DFT results

Crystal  Symmetry  Functional  Remark  Result
NiIn4Nb5O20  P2/c, #13  DFT-r2SCAN  -  largest atomic magnetic moment 1.96 μ_B; magnetisation μ_0M 0.00 T; energy of the lowest non-ferromagnetic order relative to the ferromagnetic state -5 meV per magnetic atom
YScMg7Sn  P4/mmm, #123  DFT-r2SCAN  the magnetic order is undecided  largest atomic magnetic moment 0.42 μ_B; magnetisation μ_0M 0.00 T; absolute spin polarisation at the Fermi level 0.00 %; energy of the lowest non-ferromagnetic order relative to the ferromagnetic state -1 meV per magnetic atom